DFT results

| Formula | Symmetry | Functional | Result |
|---|---|---|---|
| TiPtS2Se2 | Pm | optB86b-vdW | mean atomic volume 20.3 Å³ per atom |
| WMoP2Br2 | P-6m2 | r²SCAN+rVV10 | D(E) averaged from about 0.2 eV below to about 0.2 eV above E_F 1.004 states/eV per atom |
| MgZnSn2O6 | Cm | GGA-PBEsol | electron band mass 0.24 m0 |
| Hf2ZrWN4 | P2/m | optB86b-vdW | D(E) averaged from about 0.2 eV below to about 0.2 eV above E_F 0.295 states/eV per atom |